Simulation summary

According to r²SCAN, tetragonal B2NP (I-42d, no. 122) (under uniaxial strain of -1% in the [100] direction) has an energy relative to the unstrained cell of 1.330 meV/atom and a uniaxial stress, positive in tension of -4.696 GPa.